orthorhombic InSnI$_3$ (Pnma, orthorhombic); r²SCAN+rVV10; V/N 40 Å³ per atom
monoclinic Mg$_4$Sc$_5$In$_3$S$_{16}$ (P2, monoclinic); r²SCAN+rVV10; V/N 22 Å³ per atom